{"compound": "clean (0001) surface of ruthenium", "system": "surface Ru atom (bonded to 9 Ru, and to Ta of the adsorbate; level with the adsorbate-free surface's top heavy atom) beside intact adsorbed TaF5, coverage 0.99 per nm²", "method": "RPBE ΔSCF on r2SCAN+rVV10 geometries", "remark": "its lab check passed, but had no case like this", "binding energy of the Ru 3d5/2 photoemission line (zero at the Fermi level, calibrated using one measured line) [eV]": 279.50, "Ru 3d5/2 chemical shift referenced to the substrate's own Ru 3d5/2 line [eV]": -0.50}
{"compound": "pristine RuAl (110) facet", "system": "surface Ru atom (bonded to 6 Al and 4 Ru, and to N of the adsorbate; 0.2 Å above the adsorbate-free surface's top heavy atom; one of 2 alike) beside intact adsorbed SiH(NMe2)3, coverage 1.00 per nm²", "method": "PBEsol ΔSCF on r2SCAN+rVV10 geometries", "remark": "its lab check passed, but had no case like this; its calibration, in a metal, may not carry over; at best metastable, as a reacted form is lower", "binding energy of the Ru 3d5/2 photoemission line (zero at the Fermi level, calibrated using one measured line) [eV]": 278.85}